BCl3 on the 0.25 ML hcp-O (2×2) precovered Ru(0001) surface (adsorbed without dissociation, 0.99/nm²) was studied in r²SCAN+rVV10 (remark: at best metastable, as a reacted form is lower in r2SCAN+rVV10), where its Bader charge on the adsorbate (net, positive for electron loss) equals -0.40 e and its work function shift upon adsorption equals 0.14 eV.